| compound | space group | case | theory | remark | density of states within about 0.4 eV of the Fermi level [states/eV per atom] |
|---|---|---|---|---|---|
| CaCu2P2 | I4/mmm, #139 | neutral Ca monovacancy, 25-atom cell | DFT-HSE06 | - | 0.133 |
| MoSiC2 | P1 | neutral Si-on-Mo antisite (site 1 of 3), 24-atom cell | DFT-PBEsol | doubtful: it relaxed to a cell whose proportions differ from the given one's by over 8% | 0.379 |